Crystal & Symmetry & Method & Result & observed \\
\hline
rock-salt RbI & Fm-3m & HSE06+BSE & binding energy of the lowest Q = 0 exciton 0.676 eV; optical gap (lowest bright exciton) 4.249 eV; refractive index n at 589 nm with electron-hole interaction 1.887 & exciton binding energy 0.5 eV (from Wannier series, n=1 and 2 lines, optical exciton series), refractive index 1.6474 (cubic, at 589 nm, 298 K) \\
monoclinic SiSSe & C2/m & HSE06+BSE & binding energy of the lowest Q = 0 exciton 1.139 eV; refractive index n at 589 nm with electron-hole interaction 2.253 & - \\